| compound | symmetry | theory | mean phonon Γ/ω at 300 K (r2SCAN+U BTE) [%] |
|---|---|---|---|
| tetragonal MnMg14CaO16 | P4/mmm | Boltzmann equation in r2SCAN+U | 1.13 |